Simulation summary

Ti4Si2CN in P-3m1, Ga-for-Si substitution, on 1 of 8 sublattice sites by r2SCAN+D3(BJ) => substitution energy 0.01 eV
Ba2YAg3Bi4 in P-4m2, neutral Bi-on-Ag antisite (4-fold site), 30-atom cell by hybrid DFT (HSE06) => density of states within about 0.4 eV of the Fermi level 0.244 states/eV per atom
NiIn3 in P4_2/mnm, (100)-oriented surface, film thickness 16.9 Å by HSEsol => density of states within about 0.2 eV of the Fermi level 0.366 states/eV per atom
LaY5Sb6 in C2/m, (010)-oriented surface, film thickness 13.1 Å by r2SCAN+rVV10 => density of states within about 0.2 eV of the Fermi level 0.227 states/eV per atom